{"formula": "ScRhGe", "sg": "Pnma", "xc": "HSE", "density of states within about 0.4 eV of the Fermi energy [states/eV per atom]": 0.273}
{"formula": "La3YZn3Ga", "sg": "R3m", "xc": "r2SCAN-L", "remark": "doubtful: it includes the strain energy of another functional's geometry", "enthalpy of mixing ΔH_mix from the R-3m end members La4Zn3Ga and Y4Zn3Ga [meV per atom]": 17.02}
{"formula": "ordered Mg0.5Hg0.5S", "sg": "Pmc2_1", "case": "neutral S vacancy (V_S) (site 2 of 2), 32-site supercell", "xc": "RS-DDH", "calculated widest DOS gap near the Fermi level EF [eV]": 2.710, "calculated HOMO-LUMO gap [eV]": 2.710}
{"formula": "Ba2UCoO6", "sg": "Fm-3m", "case": "S substitutional on O (S_O), sublattice concentration 1/24", "xc": "GGA-PBEsol", "average distance from the dopant site to its 2 nearest neighbors [angstrom]": 2.304, "relative variation of the volume per atom [%]": 1.827}
{"formula": "LaScZn2", "sg": "P4/mmm", "case": "Y substituting for La, 1 in 8", "xc": "SevenNet-l3i5 (machine-learned potential)", "energy of substitution [eV]": 0.0}
{"formula": "Hg5O4Cl2", "sg": "Ibam", "case": "neutral Hg vacancy (site 3 of 3), 44-atom cell, from the pure elements", "xc": "SevenNet-0 (machine-learned potential)", "energy of formation [eV]": 1.9}
{"formula": "Hf8FeCoZn2", "sg": "I4/mmm", "xc": "SevenNet-0 (machine-learned potential)", "mean atomic volume [Å³ per atom]": 19}
{"formula": "Rh3Ni", "sg": "Pmmm", "xc": "PET-OMat-S (machine-learned potential)", "remark": "without LO-TO splitting", "top zone-centre optical mode [cm^-1]": 232}